DFT results

PtHg (No. 123) was studied in DFT-PBEsol (remark: doubtful), where its enthalpy of formation equals -0.01 eV/atom.
Within AM05, Zr<sub>5</sub>TiN<sub>6</sub> (No. 47) (remark: doubtful: it includes the strain energy of another functional's geometry) is found to have an enthalpy of formation of -2.06 eV/atom.
Within optB86b-vdW, PtP<sub>2</sub> (No. 164) (remark: doubtful: it includes the strain energy of another functional's geometry) is found to have an enthalpy of formation of -0.19 eV/atom.
GeSiO4 (Cmmm) was studied in DFT-PBEsol, where its enthalpy of formation equals -2.28 eV/atom.
Mg<sub>2</sub>AuGe (No. 216) was studied in DFT (r2SCAN), where its enthalpy of formation equals -0.05 eV/atom.
Within DFT-PBEsol, Li4Au2InSn (R3m) is found to have an enthalpy of formation of -0.52 eV/atom.
Within PET-OMAD-S (machine-learned potential), VMo<sub>4</sub> (No. 69) is found to have an enthalpy of formation of -0.05 eV/atom.
Within SevenNet-0 (machine-learned potential), Sn<sub>2</sub>CO<sub>6</sub> (No. 21) is found to have an enthalpy of formation of -1.15 eV/atom.
Within rev-vdW-DF2, TiPtSe<sub>4</sub> (No. 164) is found to have an enthalpy of formation of -0.75 eV/atom.
Within MACE-MPA-0 (machine-learned potential), Pb<sub>2</sub>HfTiO<sub>6</sub> (No. 160) is found to have an enthalpy of formation of -2.59 eV/atom.
Within rSCAN, Ba8Sb2AsP (Amm2) (remark: doubtful: it includes the strain energy of another functional's geometry) is found to have an enthalpy of formation of -0.96 eV/atom.
Within MACE-MPA-0 (machine-learned potential), Ni3Ag4 (I4/mmm) is found to have an enthalpy of formation of 0.18 eV/atom.
Within PBE+D3(BJ), GaAl5P6 (Pm) (remark: doubtful: it includes the strain energy of another functional's geometry) is found to have an enthalpy of formation of -0.55 eV/atom.
Ag2AuBi (F-43m) was studied in DFT-PBE, where its enthalpy of formation equals 0.09 eV/atom.
Within DFT-PBEsol, HgMgS<sub>2</sub> (No. 8) (remark: doubtful: it includes the strain energy of another functional's geometry) is found to have an enthalpy of formation of -0.78 eV/atom.
BaSnS3 (P63/mmc) was studied in DFT-PBE, where its enthalpy of formation equals -1.03 eV/atom.
Within DFT-PBEsol, Ru3Rh (P-6m2) is found to have an enthalpy of formation of 0.00 eV/atom.
Within DFT-PBEsol, TaNbMo4 (F-43m) is found to have an enthalpy of formation of 0.08 eV/atom.
Ga<sub>2</sub>InSbAs<sub>2</sub> (No. 156) was studied in DFT (r2SCAN), where its enthalpy of formation equals -0.27 eV/atom.
MoWGe<sub>2</sub> (No. 4) was studied in DFT (LDA), where its enthalpy of formation equals -0.04 eV/atom.
Within PET-OMat-S (machine-learned potential), Hg<sub>2</sub>Ca<sub>2</sub>AsSb (No. 99) is found to have an enthalpy of formation of -0.53 eV/atom.
Co3Ag (I4/mmm) (spins ferromagnetic) was studied in DFT-PBE, where its enthalpy of formation equals 0.35 eV/atom.
Ag<sub>2</sub>CoSn (No. 225) was studied in DFT (LDA) (remark: doubtful), where its enthalpy of formation equals 0.33 eV/atom.
Within MACE-MPA-0 (machine-learned potential), YNiC<sub>2</sub> (No. 38) is found to have an enthalpy of formation of -0.40 eV/atom.